First-principles data

- Hf2TiPt2NiAl3 in Amm2: DFT-r2SCAN mean distance from Ti to its 11 nearest neighbours 2.858 Å
- Zr2TiPt2Ni in P21/m: DFT-PBEsol mean distance from Ti to its 11 nearest neighbours 2.915 Å, mean distance from Zr to its 11 nearest neighbours 2.956 Å